First-principles data

We ran r2SCAN+rVV10 on NbNi2TeSe2 (P21/m) and found that its per-atom electron population of the occupied Ni(3d) states is 8.8, its band center ε_3d − E_F of occupied Ni states is -1.87 eV, its per-atom electron population of the occupied Nb(4d) states is 4.3, its band center ε_4d − E_F of occupied Nb states is -2.94 eV, its per-atom electron population of the occupied Te(5s) states is 1.8 and its band center ε_5s − E_F of occupied Te states is -11.56 eV.
We ran DFT-r2SCAN on Sc2TiNi2 (Immm) and found that its Re(ε) at 633 nm is -5.7 and its imaginary part of the dielectric function at 633 nm is 17.
When PtIn6Ge2 (P-62m) is calculated with DFT-r2SCAN, the resistivity–mean free path product along the worst axis is 15.0 ×10⁻¹⁶ Ω m².
We ran r2SCAN shifted to the HSE06 gap on Hf2Ni2GaBi (I-42d) and found that its calculated blueshift of the absorption onset from the bandgap is 0.55 eV, its direct optical absorption onset E_onset at 10 μm⁻¹ is 1.42 eV, its coefficient of direct absorption for 589 nm light is 49 per μm and its limiting efficiency of a 0.5-micrometre-thick solar cell based on the direct absorption spectrum is 7.9 %.